Calculated properties

DFT-r2SCAN run on non-crystalline Ga-Zn oxide of metal composition Ga:Zn = 1:5, O atom (bonded to 4 Zn; 2.81 Å from the defect) at an O vacancy holding one H (charge +1; as H on metal; the missing O was bonded to 4 Zn; nearest metals Zn at 1.7 Å, Zn at 2.1 Å, Zn at 2.7 Å, Zn at 2.7 Å and Ga at 3.2 Å) (remark: not checked against measurements; a learned potential made the glass; without the cell's charged background, about 0.2 eV higher per unit of positive charge; with the core hole its sign may differ) finished: initial-state O 1s core-level binding energy shift relative to the O average in the defect-free film = 0.04 eV, initial-state oxygen 1s core-electron binding energy minus that of the same atom without the defect = 0.08 eV